Computed values

TmNiGa2 (Cmcm), (010) surface, ending in Tm over 2 Ga / DFT (r2SCAN) / surface relaxation Δz of the outer Tm atoms (relative to the slab center, outward positive) -0.16 Å